Computed values

tetragonal CuIn₂AsS₂ (space group I-4m2), S-site Cl, 1 of 10 replaced
functional: HSE06
remark: doubtful: it includes the strain energy of another functional's geometry
substitution energy E_sub: 0.67 eV

orthorhombic Y₂Ir₃GaSi₄ (space group C222), Si-site Sn (site 3 of 3), 1 of 12 replaced
functional: r2SCAN+rVV10
remark: doubtful: it includes the strain energy of another functional's geometry
substitution energy E_sub: 0.74 eV

B2NP (space group Pmc21), Te substituting for P, 1 in 16
functional: rev-vdW-DF2
remark: doubtful: it includes the strain energy of another functional's geometry
substitution energy E_sub: 5.70 eV

Heusler FeCo₂Ge, Fe-site Zr, 1 of 8 replaced
functional: rMS-RPBEl
remark: doubtful: it includes the strain energy of another functional's geometry
substitution energy E_sub: -0.22 eV

cubic double perovskite Ba₂ZnReO₆, Ba-site La, 1 of 8 replaced
functional: r2SCAN+rVV10
remark: doubtful
substitution energy E_sub: -1.00 eV

rhombohedral YPt₄Ga₂Al (space group R-3m), Pt-site Pd (4-fold site), 1 of 16 replaced
functional: mBEEF
remark: doubtful: it includes the strain energy of another functional's geometry
substitution energy E_sub: 0.44 eV

tetragonal SrRhPF (space group P4/nmm), P-site Sb, 1 of 8 replaced
functional: GGA-PBEsol
substitution energy E_sub: 0.96 eV

monoclinic Mg₂Cd₄S₅Se (space group Cm), Cd-site Al (site 2 of 4), 1 of 12 replaced
functional: BEEF-vdW
remark: doubtful: it includes the strain energy of another functional's geometry
substitution energy E_sub: 0.19 eV